Simulation summary

Co3Mn2VAs3 (Pmmn); DFT-r2SCAN; largest atomic moment 3.73 μB; magnetisation 0.00 T; size of the spin polarisation at Fermi level 0.0 %; lead of parallel spins over the best other order -70 meV per magnetic atom
rock-salt manganese mononitride (Fm-3m); DFT-r2SCAN; density 6.23 g/cm³; cohesive energy 4.60 eV/atom; states at Fermi level 0.305 per eV per atom
U2Pt2Sn (P4/mbm); DFT-r2SCAN; net magnetic moment 0.00 μB/atom
YPaO4 (I41/amd); r2SCAN+rVV10; density 8.33 g/cm³; energy above competing phases -157 meV/atom; cohesive energy 7.84 eV/atom
Pd2IrHf (P4/mmm); DFT-r2SCAN; volume 15.6 Å³/atom
V3Ti3Ge2B (P-62m), spin polarisation off; DFT-r2SCAN; volume 13.8 Å³/atom
CePoO4 (P4/mmm); DFT-r2SCAN; net magnetic moment 0.00 μB/atom
Cs3Tl2Cl9 (R-3c); r2SCAN+rVV10; density 4.40 g/cm³; energy above competing phases -16 meV/atom; cohesive energy 2.99 eV/atom